{"compound": "rhombohedral B4C", "space_group": "R-3m", "system": "neutral C vacancy (2-fold site), 60-atom cell, C-rich", "method": "SevenNet-l3i5 (machine-learned potential)", "defect formation energy [eV]": 0.89}